DFT results

formula; space group; system; method; remark; result
ordered Hf₀.₅Zr₀.₅O₂; Pc; cobalt-for-hafnium substitution (CoHf), polar orthorhombic phase, Hf and Zr in alternate (001) planes, charge -1, spin 2, about C1 symmetry, nucleus: Hf with 7 O at 2.02 to 2.31 Å, 3.7 Å from the atom with the most spin; DFT-HSE06; "hardly checked against measurements for such a metal; the isotropic part lacks core polarization"; "isotropic ¹⁷⁷Hf hyperfine coupling a 2.13 MHz; axial ¹⁷⁷Hf hyperfine coupling b (A∥ = a + 2b) 0.41 MHz"
cobalt metal; P6₃/mmc; [1-210] step (for a miscut toward (10-10)) on the (10-11) surface, unreconstructed, terrace ending in a close pair of planes, one layer high, from the vicinal (40-43) surface with terraces 17.0 Å wide, second lowest-energy edge termination in PBEsol, whose least coordinated atom is Co with 6 neighbours; DFT-PBEsol; -; "lowering of the step energy by relaxation (per period) 92 meV; number of missing neighbours per period (within 2.92 Å, beyond the terraces') 2.56; step period 2.45 Å; step height 1.87 Å"